Relaxed structures from a DFT study of CoCp(CO)2 adsorbed on Si-terminated CoSi2(111) precovered with 3.4 (Cp) per nm²

They can include metastable forms and reference structures, such as a clean host or a free molecule. Learned potentials proposed many of the starting structures, and made any amorphous part.

A slab (C32Co49H30O2Si96), relaxed in rev-vdW-DF2 with the first 72 atoms held:
209
Lattice="13.1029 0 0 -6.5515 11.3475 0 0 0 35" pbc="T T F"
Si 4.368 0 6
Si 10.919 0 6
Si 1.092 1.891 6
Si 7.643 1.891 6
Si -2.184 3.782 6
Si 4.368 3.782 6
Si 1.092 5.674 6
Si 7.643 5.674 6
Si -2.184 7.565 6
Si 4.368 7.565 6
Si -5.46 9.456 6
Si 1.092 9.456 6
Co 2.184 0 6.772
Co 8.735 0 6.772
Co -1.092 1.891 6.772
Co 5.46 1.891 6.772
Co 2.184 3.782 6.772
Co 8.735 3.782 6.772
Co -1.092 5.674 6.772
Co 5.46 5.674 6.772
Co -4.368 7.565 6.772
Co 2.184 7.565 6.772
Co -1.092 9.456 6.772
Co 5.46 9.456 6.772
Si 0 0 7.544
Si 6.552 0 7.544
Si 3.276 1.891 7.544
Si 9.827 1.891 7.544
Si 0 3.782 7.544
Si 6.552 3.782 7.544
Si -3.276 5.674 7.544
Si 3.276 5.674 7.544
Si 0 7.565 7.544
Si 6.552 7.565 7.544
Si -3.276 9.456 7.544
Si 3.276 9.456 7.544
Si 2.184 0 9.088
Si 8.735 0 9.088
Si -1.092 1.891 9.088
Si 5.46 1.891 9.088
Si 2.184 3.782 9.088
Si 8.735 3.782 9.088
Si -1.092 5.674 9.088
Si 5.46 5.674 9.088
Si -4.368 7.565 9.088
Si 2.184 7.565 9.088
Si -1.092 9.456 9.088
Si 5.46 9.456 9.088
Co 0 0 9.86
Co 6.552 0 9.86
Co 3.276 1.891 9.86
Co 9.827 1.891 9.86
Co 0 3.782 9.86
Co 6.552 3.782 9.86
Co -3.276 5.674 9.86
Co 3.276 5.674 9.86
Co 0 7.565 9.86
Co 6.552 7.565 9.86
Co -3.276 9.456 9.86
Co 3.276 9.456 9.86
Si 4.368 0 10.633
Si 10.919 0 10.633
Si 1.092 1.891 10.633
Si 7.643 1.891 10.633
Si -2.184 3.782 10.633
Si 4.368 3.782 10.633
Si 1.092 5.674 10.633
Si 7.643 5.674 10.633
Si -2.184 7.565 10.633
Si 4.368 7.565 10.633
Si -5.46 9.456 10.633
Si 1.092 9.456 10.633
Si 13.012 0.013 12.173
Si 3.307 1.896 12.178
Si 9.856 1.883 12.177
Si -0.075 3.779 12.178
Si 6.463 3.765 12.171
Si -3.221 5.636 12.166
Si 3.336 5.659 12.193
Si -0.056 7.56 12.172
Si 6.446 7.562 12.161
Si -3.219 9.489 12.167
Si 3.331 9.465 12.191
Si -0.078 11.346 12.178
Co 7.593 5.654 12.845
Co 7.594 9.471 12.84
Co 1.047 1.893 12.891
Co 7.595 1.887 12.893
Co 1.077 5.665 12.868
Co 1.072 9.459 12.87
Co -2.195 7.56 13.074
Co 4.361 0.027 13.199
Co 10.917 0.023 13.197
Co 4.371 3.754 13.205
Co 10.915 3.753 13.194
Co 4.358 7.564 13.185
Si 8.664 7.565 13.309
Si 2.115 0.003 13.489
Si 8.676 0.003 13.526
Si 2.126 3.777 13.535
Si 8.669 3.777 13.492
Si 2.129 7.564 13.507
Si -1.018 5.663 13.771
Si 5.528 5.669 13.804
Si -1.022 9.46 13.769
Si 5.531 9.458 13.804
Si -1.002 1.889 13.877
Si 5.549 1.888 13.877
Si 7.943 5.699 15.117
Si -5.158 9.424 15.111
Si 1.315 1.874 15.19
Si 7.864 1.894 15.191
Si 1.409 5.679 15.168
Si 1.409 9.45 15.172
Co -3.901 7.562 15.382
Si -1.713 7.558 15.395
Si 4.8 0.023 15.511
Si 11.354 0.001 15.499
Si -1.757 3.754 15.506
Si 4.798 3.759 15.506
Si 4.792 7.561 15.536
Co 9.114 0.025 15.726
Co 2.554 3.748 15.742
Co 9.121 3.787 15.67
Co 2.566 7.57 15.692
Co -3.976 11.335 15.664
Co -0.687 5.657 16.093
Co 5.887 5.674 16.104
Co 5.893 9.439 16.105
Co -0.691 9.464 16.085
Co -0.676 1.869 16.398
Co 5.883 1.906 16.433
Si 0.503 3.821 16.64
Si 7.119 3.873 16.632
Si -3.038 5.744 16.613
Si 0.467 7.561 16.634
Si -3.042 9.379 16.61
Si -5.985 11.24 16.633
Si 0.519 11.3 16.646
Si 3.493 1.859 16.662
Si 10.047 1.911 16.659
Si 3.558 5.636 16.705
Si 7.209 7.565 16.659
Si 3.581 9.478 16.724
C 8.318 7.548 18.245
C 11.728 1.396 18.336
C 5.141 2.4 18.38
C 9.283 6.33 18.364
C -3.829 8.774 18.359
H 11.922 0.34 18.512
H 5.31 3.465 18.544
C 3.78 1.804 18.598
C 10.356 1.945 18.597
C -0.419 2.431 18.608
H 2.596 6.667 18.635
C 6.113 1.385 18.66
C 3.343 5.852 18.673
H 3.476 8.207 18.729
C 3.351 9.297 18.675
H 8.773 5.451 18.783
H 1.078 9.365 18.819
H -4.344 9.659 18.764
H 7.147 1.607 18.93
H 0.611 2.207 18.89
H 5.323 6.986 18.892
C 4.051 0.469 19.145
H 9.64 1.29 19.106
H 3.039 2.422 19.11
C 5.389 0.225 19.177
C 10.606 3.279 19.163
C -1.165 3.562 19.162
C -2.704 6.883 19.178
H 7.689 7.532 19.159
C -2.709 8.235 19.175
C 2.03 9.697 19.229
C 4.654 6.222 19.282
H 9.816 3.941 19.509
H 1.85 4.327 19.453
H -0.703 4.49 19.495
H 5.406 9.797 19.514
H -0.683 10.651 19.503
H -3.285 11.129 19.454
C 2.831 4.785 19.564
H -1.931 6.27 19.641
H -1.935 8.856 19.628
C 4.328 9.924 19.602
C 2.229 10.476 20.332
C 4.881 5.421 20.363
H 7.449 9.143 20.508
C 3.736 4.551 20.556
C 3.656 10.61 20.569
H 5.773 5.433 20.99
H 1.451 10.918 20.957
O 1.614 1.874 21.29
H 3.626 3.825 21.361
H 4.109 11.171 21.386
C 7.502 9.199 21.591
C 1.212 0.946 21.863
H -3.462 9.826 21.936
H 5.427 8.698 22.237
C -4.432 9.571 22.356
C 6.448 8.964 22.496
Co -5.943 10.935 22.728
C 12.478 0.525 23.486
C -4.757 9.524 23.741
C 6.962 9.195 23.827
O 11.645 1.155 23.99
H -4.09 9.737 24.57
H 6.384 9.114 24.745

A slab (C25Co48H25Si96), relaxed in rev-vdW-DF2 with the first 72 atoms held:
194
Lattice="13.1029 0 0 -6.5515 11.3475 0 0 0 35" pbc="T T F"
Si 4.368 0 6
Si 10.919 0 6
Si 1.092 1.891 6
Si 7.643 1.891 6
Si -2.184 3.783 6
Si 4.368 3.783 6
Si 1.092 5.674 6
Si 7.643 5.674 6
Si -2.184 7.565 6
Si 4.368 7.565 6
Si -5.46 9.456 6
Si 1.092 9.456 6
Co 2.184 0 6.772
Co 8.735 0 6.772
Co -1.092 1.891 6.772
Co 5.46 1.891 6.772
Co 2.184 3.783 6.772
Co 8.735 3.783 6.772
Co -1.092 5.674 6.772
Co 5.459 5.674 6.772
Co -4.368 7.565 6.772
Co 2.184 7.565 6.772
Co -1.092 9.456 6.772
Co 5.459 9.456 6.772
Si 0 0 7.544
Si 6.551 0 7.544
Si 3.276 1.891 7.544
Si 9.827 1.891 7.544
Si 0 3.783 7.544
Si 6.551 3.783 7.544
Si -3.276 5.674 7.544
Si 3.276 5.674 7.544
Si 0 7.565 7.544
Si 6.551 7.565 7.544
Si -3.276 9.456 7.544
Si 3.276 9.456 7.544
Si 2.184 0 9.088
Si 8.735 0 9.088
Si -1.092 1.891 9.088
Si 5.46 1.891 9.088
Si 2.184 3.783 9.088
Si 8.735 3.783 9.088
Si -1.092 5.674 9.088
Si 5.459 5.674 9.088
Si -4.368 7.565 9.088
Si 2.184 7.565 9.088
Si -1.092 9.456 9.088
Si 5.459 9.456 9.088
Co 0 0 9.861
Co 6.551 0 9.861
Co 3.276 1.891 9.861
Co 9.827 1.891 9.861
Co 0 3.783 9.861
Co 6.551 3.783 9.861
Co -3.276 5.674 9.861
Co 3.276 5.674 9.861
Co 0 7.565 9.861
Co 6.551 7.565 9.861
Co -3.276 9.456 9.861
Co 3.276 9.456 9.861
Si 4.368 0 10.633
Si 10.919 0 10.633
Si 1.092 1.891 10.633
Si 7.643 1.891 10.633
Si -2.184 3.783 10.633
Si 4.368 3.783 10.633
Si 1.092 5.674 10.633
Si 7.643 5.674 10.633
Si -2.184 7.565 10.633
Si 4.368 7.565 10.633
Si -5.46 9.456 10.633
Si 1.092 9.456 10.633
Si 6.481 0.009 12.177
Si 13.014 0.006 12.176
Si 3.318 1.881 12.169
Si 9.861 1.911 12.191
Si -0.093 3.787 12.176
Si 6.47 3.763 12.172
Si -3.221 5.646 12.163
Si 3.311 5.658 12.194
Si -0.073 7.56 12.17
Si 6.455 7.565 12.155
Si -3.201 9.475 12.179
Si 3.307 9.463 12.173
Co 7.595 5.657 12.845
Co 7.609 9.47 12.849
Co 1.045 1.889 12.859
Co 7.611 1.9 12.912
Co 1.043 5.668 12.901
Co 1.057 9.462 12.858
Co 10.893 0.012 13.142
Co -2.181 7.54 13.147
Co 4.346 7.568 13.134
Co 4.375 0.015 13.204
Co 4.367 3.745 13.178
Co -2.186 3.812 13.249
Si 8.668 7.562 13.322
Si 2.13 0.003 13.486
Si 8.67 0.005 13.524
Si 2.113 3.778 13.484
Si 8.674 3.788 13.525
Si 2.108 7.565 13.503
Si -1.029 1.902 13.786
Si 5.518 5.671 13.774
Si -1.02 9.447 13.803
Si 5.526 9.466 13.758
Si 5.563 1.876 13.866
Si -1 5.676 13.886
Si 1.389 1.855 15.132
Si 7.92 5.715 15.117
Si 1.388 9.463 15.132
Si 7.923 1.905 15.246
Si 1.346 5.643 15.216
Si -5.142 9.444 15.151
Co -3.912 7.564 15.398
Si 4.791 7.59 15.444
Si 4.811 0.021 15.524
Si 11.337 0.001 15.459
Si 4.838 3.726 15.454
Si -1.728 7.543 15.491
Si -1.729 3.824 15.573
Co 2.616 3.756 15.646
Co 9.14 3.838 15.709
Co 2.542 7.557 15.693
Co -3.954 11.327 15.667
Co 2.557 11.346 15.722
Co -0.67 1.888 16.075
Co 5.849 5.68 16.093
Co 5.886 9.448 16.054
Co -0.691 9.453 16.12
Co -0.676 5.683 16.428
Co 5.89 1.907 16.464
Si 3.584 5.659 16.503
Si 3.491 1.881 16.636
Si 7.104 3.89 16.628
Si 7.166 7.564 16.639
Si -6.043 11.339 16.609
Si 10.129 1.923 16.691
Si 0.595 3.697 16.711
Si -3.111 5.797 16.707
Si 0.511 7.626 16.652
Si -3.055 9.374 16.696
Si 3.584 9.452 16.67
Si 0.515 11.279 16.665
C 8.19 7.582 18.257
C 5.101 2.42 18.405
C -0.561 5.008 18.386
C -3.962 8.81 18.409
C -0.024 6.356 18.532
C 9.145 6.364 18.458
H 3.629 7.983 18.512
C 3.703 1.892 18.585
H 5.319 3.478 18.554
C 0.582 4.052 18.634
C 3.553 9.084 18.609
H 9.418 0.814 18.713
C 6.005 1.354 18.706
C 9.943 1.789 18.651
H -1.555 4.724 18.736
H -4.515 9.7 18.747
H 8.622 5.469 18.824
H -0.669 7.173 18.86
H 1.302 9.338 18.927
H 7.041 1.505 19.003
C 1.344 6.215 19.036
C 3.89 0.543 19.137
H 12.032 1.032 19.142
H 2.954 2.537 19.055
H 8.193 3.198 19.089
C 1.693 4.901 19.082
H 7.516 7.593 19.14
C 5.214 0.226 19.182
H 0.372 3.132 19.186
H 1.975 7.051 19.327
H 5.702 9.436 19.275
C 2.31 9.536 19.292
C 11.237 1.732 19.386
C 9.193 2.862 19.357
H 2.669 4.531 19.396
C -2.978 6.935 19.424
C -2.967 8.286 19.387
H -3.488 11.243 19.419
C 4.645 9.606 19.472
H -0.911 10.62 19.49
H -2.3 8.92 19.974
H -2.335 6.324 20.057
C 11.222 2.647 20.395
C 9.954 3.352 20.375
C 2.652 10.247 20.404
C 4.099 10.273 20.526
H -1.078 2.834 21.11
H 9.662 4.141 21.069
H 1.959 10.728 21.096
H 4.645 10.762 21.331
